formula  space group  case  theory  remark  result
the reaction AlH(CH3)2Br* → AlH(CH3)2* + Br* on Al-terminated Al3Ta(110)  -  -  optB88-vdW//rev-vdW-DF2  the same calculation in rev-vdW-DF2 missed its lab check; the barrier may be too low, as DFT didn't follow the whole path  energy barrier for the surface reaction from the adsorbed initial state 0.69 eV
H-terminated Si(001)-2×1 (except at the reaction site)  -  reaction SiH2Br2(g) → SiH2Br* + Br* (dissociative adsorption) at the two atoms of one dimer (bare Si and bare Si), A_cell = 2.36 nm²  HSE06-D3(BJ)//r2SCAN+rVV10  its k-points omit Γ, so the gap may be too wide  calculated band gap of the thin slab before the reaction step (surface states included) 1.56 eV; E_HOMO (slab, vs. vacuum, before reaction) -5.34 eV; E_LUMO − E_vac of the slab before reaction -3.78 eV; calculated band gap E_g of the thin slab with surface states at the transition-state geometry 2.06 eV; calculated thin-slab E_g including surface states in the adsorbed-product state 2.40 eV
transition state of the gas-phase ligand exchange SiH3N(CH3)2 + SiH3N(CH3)2 → SiH2(N(CH3)2)2 + SiH4  -  reaction path with spin multiplicity 1  ωB97X-D3(BJ)  -  r(Si–H) for the bond being broken 1.87 Å; Si-H Mayer bond order (breaking bond) 0.31; r(Si–N) for the bond being broken 1.94 Å; Si-N Mayer bond order (breaking bond) 0.64; r(Si–N) for the bond being formed 1.85 Å; forming-bond Si-N Mayer BO 0.73
gaseous HfF4(CO)⁻  -  doublet, anion of: carbonyltetrafluorohafnium  ωB97X-D3(BJ)  -  minimum center–ligand bond length r(Hf–F) 1.960 Å; longest centre–ligand distance r_max(Hf–F) 1.980 Å; Hf–C interatomic distance 2.250 Å; θ_min(C–Hf–F) 82 degrees; widest C–Hf–F angle 126 degrees; smallest fluorine–hafnium–fluorine angle 94 degrees
amorphous Ti42C17N41 with one added Ge atom  -  largest interstitial voids as initial sites, relaxed, arithmetic mean over sites  r2SCAN  this method missed its lab check; a learned potential made the glass; single hops understate the barrier to diffusion  smallest single-jump activation barrier 1.07 eV; solution energy at the saddle point of the lowest-barrier hop, relative to bulk Ge 2.42 eV
Si-terminated TiSi(210) (lattice constants b < c < a) with adsorbed SiI4  -  -  detailed balance with unit sticking on r2SCAN+rVV10//rev-vdW-DF2  the same calculation in rev-vdW-DF2 missed its lab check on binding energies; an adsorbate has partly split; some starts fell apart, so it may be short-lived  log10 k_des (s⁻¹) at 200 °C -11.1; log10 k_des (s⁻¹) at 300 °C -6.4; log10 k_des (s⁻¹) at 400 °C -3.1
orthorhombic perovskite O3PbZr  No. 55  Ca atom occupying a Pb lattice site, 4h Wyckoff site, 8 O neighbours, mean distance 2.73 Å  HSE06  a charge may not be stable  lower limit of the stable charge states -2 e
third transition state in the aqueous cleavage of the Si-O bond of Si(OH)3-OSiH3 (a cluster model of SiO2) by water  -  3 further explicit waters, in pure water, associative path; at this point: H transfer  B3LYP-D4/C-PCM  -  Si–O distance to the leaving group 1.863 Å; abs(ν_imag) 558 cm-1
freestanding (100)-oriented tetragonal HfO2 (P42/nmc) thin film with a thickness of 4 cation layers  -  hkl relative to a 3.6 Å × 3.6 Å × 5.2 Å cell, unpassivated  r2SCAN on r2SCAN+rVV10 geometries  not checked against measurements; the film left that phase as it relaxed, and what it became depends on the search  surface excess energy per unit area relative to the parent crystal, averaged over both sides 1.269 J/m2; ΔE vs. bulk monoclinic (P21/c) 875.5 meV per cation; absolute difference in E_vac between the top and bottom surfaces 0.00 eV
non-crystalline In–Ga–Zn oxide with [In]:[Ga]:[Zn] = 1:2:1  -  O atom (bonded to 1 In and 2 Ga at 1.88 to 2.04 Å), melt-quench model no. 4, without defects  LAK on r2SCAN geometries  such values missed their lab check; a learned potential made the glass  nuclear quadrupole coupling constant C_Q of ¹⁷O 3.39 MHz
(101)-oriented α-cristobalite SiO2 with a single-silanol surface concentration of 4.9 × 10¹⁴ cm⁻²  -  O atom (in Cl3H2Hf2O3; bonded to H and 2 Hf) of the adsorbed product of the step Hf-O-H* + HfCl4 → Hf-O-HfCl3* + HCl (earlier: HfCl4 binds at O-H and loses Cl as HCl, then H2O replaces the grafted group's Cl with OH, releasing HCl (three times)), adsorption density 0.61 nm⁻²  r2SCAN ΔSCF on r2SCAN+rVV10 geometries  its lab check passed, but had no case like this; the product may have lower forms  binding energy E_b of the oxygen 1s level with respect to the vacuum level of the surface without adsorbates (calibrated to one measured line) 538.54 eV; O 1s chemical shift referenced to the substrate's own O 1s line 0.57 eV; initial-state O 1s chemical shift referenced to the substrate signal 0.70 eV; screening component of the substrate-referenced oxygen 1s binding-energy shift -0.13 eV
rock-salt HfN  No. 225  -  RPBE//rev-vdW-DF2  not checked against measurements  ΔH_f(298 K) from Hf(s) and N2(g, 1 bar), harmonic approximation -1.462 eV atom⁻¹